First-principles data

compound	space group	method	electronic density of states near the Fermi level (within about 0.2 eV) [states/eV per atom]	average v_F [10⁵ m/s]
TaV2Ga	P4/mmm	MS-PBEl	0.763	2.616